Computed values

| Crystal | Symmetry | Case | Functional | Remark | Result |
|---|---|---|---|---|---|
| In–O scission in In2O3 by NH2OH(aq) (attacking atom: O, cluster model: In(OH)2(H2O)-OIn(OH)2(H2O)) | - | 3 further explicit waters, etchant at 1 mol/L, a path on which the metal first binds the new group | LC-ωPBE-D3(BJ)/SMD//B3LYP-D4 | this method missed its lab check; the metal has fewer neighbors than in many solids, so may react far more easily than its film; the metal may hold too few waters; ωB97M-V's barriers on metals are below measured ones; forms with a further bridge, which can be much lower, were left out | Gibbs energy barrier at 25 °C (largest rise from the reactants or any minimum reached first, even off the path) 50.4 kJ/mol; log10 of the Eyring rate per bond in s⁻¹ (25 °C, 1 mol/L of etchant) 4.0 |
| Ta2O5 glass | - | one N2 molecule, at one cell's lowest site, centred 2.29 Å from the nearest atom of the undisturbed glass, closest contact N to O 2.47 Å | r²SCAN on r²SCAN+rVV10 geometries | not checked against measurements; a learned potential made the glass | solution energy (from the free gas, negative if bound) 1.03 eV |
| the aqueous cleavage of the Si-O bond of Si(OH)3-OH by HF2⁻ | - | 3 further explicit waters, etchant at 1 mol/L, associative path | PBE0-D3(BJ)/SMD//B3LYP-D4 | this method missed its lab check; the change with temperature is unreliable | log10 of the Eyring rate per bond in s⁻¹ (80 °C, 1 mol/L of etchant) 3.5 |
| the gas-phase reaction SnH3(OEt) → SnH4 + MeCHO | - | - | transition-state theory on ωB97M-V//PBE0-D3(BJ) | not checked against measurements | log10 of the high-pressure rate constant in s⁻¹ (200 °C) -10.7; log10 of the high-pressure rate constant in s⁻¹ (300 °C) -6.4; log10 of the high-pressure rate constant in s⁻¹ (400 °C) -3.4 |
| Al5Mo | R-3c | interstitial Mo | PBEsol | not checked against measurements; its lowest form is Mo on Al's site plus Al interstitial | effective formation energy (stoichiometric crystal at 300 °C) 6.17 eV; binding energy (positive if they attract) (Mo on Al's site and Al interstitial) 0.52 eV |
| monoclinic (P21/c) ZrO2 with uncompensated vacancies on 3.12% of the O sites | - | stress-free, Zr32O62 cell | HSE06 | not checked against measurements | shortest edge of the pseudocubic cell 5.147 Å; middle edge of the pseudocubic cell 5.195 Å; longest edge of the pseudocubic cell 5.315 Å |
| Zr5CuBi3 | P63/mcm | r2SCAN structure | PBEsol | - | product ρλ of resistivity and mean free path (constant mean free path, along a) 46.0 ×10⁻¹⁶ Ω m²; product ρλ of resistivity and mean free path (constant mean free path, along c) 12.4 ×10⁻¹⁶ Ω m²; product ρλ of resistivity and mean free path (constant mean free path, from the conductivity's mean over directions) 24.2 ×10⁻¹⁶ Ω m² |
| InGaZnO4 in the amorphous phase | - | O atom (of a hydroxyl; neighbours Ga at 2.11 Å (which has 5 O), Zn at 2.11 Å (6 O), In at 2.19 Å (5 O); H at 0.969 Å; 0.97 Å from the defect) at interstitial H (charge +1; as a hydroxyl; nearest metals Ga at 2.6 Å, In at 2.6 Å, Zn at 2.6 Å, Zn at 2.9 Å and Ga at 3.2 Å), 1 eV broadening, energy scale calibrated to ZnO's measured peak | r²SCAN with half a core hole | such values missed their lab check; a learned potential made the glass; includes a lasting rearrangement of the glass | onset of the O K-edge absorption (where the cross-section reaches 0.25 Mb) 533.94 eV; centroid of the O K-edge absorption (over 528 to 548 eV) 540.25 eV; peak energy of the O K-edge absorption (1st of 2 peaks) 536.8 eV; peak energy of the O K-edge absorption (2nd of 2 peaks) 541.7 eV |
| tetragonal SnO2 (P42/mnm) doped with 8.6×10²⁰ cm⁻³ H (1.56% of the O sites) | - | periodic array of neutral dopants, at the undoped r2SCAN lattice, no spin-orbit coupling | LAK on r²SCAN geometries | not checked against measurements | number of free electrons per dopant 1 |
| CoSi2(111) terminating in a Si-Co-Si sandwich layer, without adsorbates | - | tetrakis(dimethylamido)hafnium adsorbed, 1.10 nm² cell | r²SCAN+rVV10 | - | change in the cell's dipole moment on adsorption (positive if its positive end points outward) 1.18 e Å; change in work function on adsorption -2.01 eV; zero-point correction to the adsorption energy 0.26 eV; harmonic entropy of adsorption (250 °C, 1 bar) -325 J/(mol K) |
| CCHCHC(CC)CC* dissociation into CCHCHCCC* and C2* on Ru(10-11) | - | - | RPBE//rev-vdW-DF2 | not checked against measurements | reaction energy (each species adsorbed separately) -0.38 eV |
| B2 ruthenium monoaluminide | Pm-3m | Hf_Al center | r2SCAN | not checked against measurements | relaxation volume 7.7 Å³; slope of the formation energy with tensile biaxial strain in the (001) plane -115 meV/%; slope of the formation energy with tensile strain under uniaxial stress along [100] -39 meV/% |
| the reaction N2* → 2 N* on Mo(110) precovered with 23.2 B per nm² | - | 1.12 nm² cell | optB88-vdW//rev-vdW-DF2 | the same calculation in rev-vdW-DF2 missed its lab check on clean surfaces' barriers | activation barrier from the adsorbed reactant 0.16 eV; reverse activation barrier from the separately adsorbed products 2.42 eV; energy of the transition state relative to the gas-phase reactant -0.42 eV; energy of the transition state less that on the clean surface, both relative to the gas 0.51 eV |
| Gd/Ta co-doped tetragonal HfO2 (P42/nmc) with 12.5% Gd and 12.5% Ta on the cation sites | - | stress-free, one quasi-random Hf24Gd4Ta4O64 cell | PBEsol | not checked against measurements | shortest edge of the pseudocubic cell 5.094 Å; middle edge of the pseudocubic cell 5.105 Å; longest edge of the pseudocubic cell 5.164 Å |
| Ir(111) with a quarter monolayer of O adsorbed at fcc hollows in a (2×2) pattern | - | surface Ir atom (bonded to 9 Ir, and to C of the adsorbate; 1.0 Å below the adsorbate-free surface's top heavy atom) beside reacted W(CO)6 (split into C4O4W (on Ir and O) and 2 × CO (on Ir)), coverage 0.98 per nm² | RPBE ΔSCF on r²SCAN+rVV10 geometries | its lab check passed, but had no case like this; other products may be lower | core-level Ir 4f7/2 binding energy (from the Fermi level, calibrated to one measured line) 60.54 eV; core-level Ir 4f7/2 binding-energy shift (relative to the substrate's own line) -0.27 eV |
| zb-GaN supercell with Mg substituted at 6.25% of the cation positions and 2.08% of the N positions emptied to compensate | - | stress-free, one quasi-random Ga45Mg3N47 cell | r²SCAN+rVV10 | the same calculation in HSE06 missed its lab check | computed band gap (counting any defect levels) 0.99 eV |